Crystal; Symmetry; Theory; Remark; top zone-centre optical mode [cm-1]
IrPt2Cu; Pmmm; optB88-vdW; without LO-TO splitting; 191